According to HSE06, Ti2NbAl9 [I4/mmm] has a N(E) within ~0.4 eV of EF of 0.270 states/eV per atom.